First-principles data

formula; space group; case; method; V/N [A^3/atom]
orthorhombic Nb2S5; Pmmn, no. 59; at 4 GPa; GGA-PBEsol; 22.8